Simulation summary

| Formula | Space group | Method | Result |
|---|---|---|---|
| Ca1 O4 Y2 | Fd-3m, no. 227 | HSE06 | computed VBM–CBM gap 5.80 eV |
| Co1 Cu6 Ga8 | Pm-3m, no. 221 | r2SCAN | B_0 119 GPa |